Calculated properties

Q: What does HSE06 give for a pair made of Fe substituting for Ga and Sn substituting for Ga in gallium mononitride (GaN) (charge 0, spin 2, about Cs symmetry, nucleus: Ga with 4 N at 1.91 to 1.96 Å, 3.13 Å from the atom with the most spin, mean of 2 alike) (remark: the isotropic part lacks core polarization)?
A: The ⁶⁹Ga isotropic hyperfine coupling is 10.3 MHz and the b(⁶⁹Ga) (axial hf term, A∥ = a + 2b) is 0.70 MHz.